Simulation summary

TASK predicts that oxygen-vacancy–hydrogen complex near the amorphous SiO2/amorphous InGaZnO4 interface (model no. 2) (2.3 angstroms inside the InGaZnO4 (amorphous) from interface 1) (remark: one site in one model; one charge is only metastable; the glass itself may hold the carrier; the passivant doesn't stay bonded at the defect; a nearby site is lower; a lower state of another sort isn't counted; includes a wider rearrangement of the stack; an unsure charge correction; the same calculation in HSE06 missed its lab check) has an E_t − E_v (+3/+1), a-InGaZnO4 of 2.51 eV.